Calculated properties

compound	symmetry	theory	negative of the RPA specific enthalpy of formation [kJ/g]
Sc3S4	C2/m, #12	derived from the RPA on formation and cohesion (on r2SCAN's orbitals)	5.562
Mg2TiS4	Cmmm	derived from the RPA on formation and cohesion (on r2SCAN's orbitals)	4.743
Rb2LiSc3S6	P-3m1	derived from the RPA on formation and cohesion (on r2SCAN's orbitals)	4.597